First-principles data

r2SCAN+rVV10 run on TiO2 with a rutile-type crystal structure, biaxially strained (101) film, ε = -3%, space group P21/c (remark: not checked against measurements) finished: mean bond length of Ti = 1.934 Å, shortest bond of Ti = 1.922 Å, effective coordination number of Ti = 6, largest displacement of Ti from its ideal site = 0.00 Å, largest displacement of O from its ideal site = 0.05 Å
rev-vdW-DF2 run on the reaction CH3C(C)CHC(C)CH3* → CH3C(C)CH* + CH3CC* on Ru(0001) precovered with 2.0 CN per nm², 1.02 nm² cell (remark: this method missed its lab check on clean surfaces' barriers) finished: activation barrier from the adsorbed reactant = 1.46 eV, reverse activation barrier from the separately adsorbed products = 0.94 eV, energy of the transition state less that on the clean surface, both relative to the gas = 0.01 eV
r2SCAN-D4/SMD//B3LYP-D4 run on HF attack on a GeH(SiH3)F-SiH3 cluster representing SiGe with Ge–Si bond rupture in aqueous medium, explicit solvation by 3 further H2O, 1 mol dm⁻³ etchant, by an associative mechanism (remark: this method missed its lab check; ωB97M-V's barriers for Ge and SiGe are far above those from measured etch rates) finished: Gibbs energy barrier at 25 °C (largest rise from the reactants or any minimum reached first) = 148.0 kJ/mol, log10 of the Eyring rate per bond in s⁻¹ (25 °C, 1 mol/L of etchant) = -13.1
r2SCAN+rVV10 run on ZrO2:Ce (Pca2₁, Ce on 6.25% of cation sites), (111) film, -2% epitaxial strain, one Zr30Ce2O64 SQS supercell (remark: not checked against measurements) finished: mean static permittivity (at fixed strain) = 25.4, static permittivity normal to the film (at fixed strain) = 26.6, mean optical permittivity = 5.19, static permittivity along the long axis a (at fixed strain) = 21.4, static permittivity along b (at fixed strain) = 26.2, static permittivity along the polar axis c (at fixed strain) = 28.7